First-principles data

rVV10+SOC predicts that monoclinic ReMo₂Te₆ (C2/m, #12) has a density of states within about 0.2 eV of the Fermi level of 0.586 states/eV per atom.
DFT-PBEsol gives MnAgIn2Te4 (I-42m) (-3% biaxial strain in the (001) plane) a density of states within about 0.2 eV of the Fermi level of 0.357 states/eV per atom, a spin polarisation near the Fermi level of -80.04 %, a largest spin moment on one atom of 3.877 μB, an energy relative to the unstrained cell of 5.859 meV/atom and a mean in-plane stress, positive in tension of -0.979 GPa.